Simulation summary

2H-AlN, nearest-neighbor $\mathrm{Sc_{Al}}$–$\mathrm{Vac_{Al}}$ pair, charge -1, spin 1, about Cs symmetry, nucleus: Al with 4 N at 1.87 to 1.89 Å, 1.89 Å from the atom with the most spin, mean of 2 alike by HSE06 (remark: the isotropic part lacks core polarization) => isotropic ²⁷Al HFCC -12.4 MHz, ²⁷Al anisotropic hyperfine constant b (A∥ = a + 2b) 0.71 MHz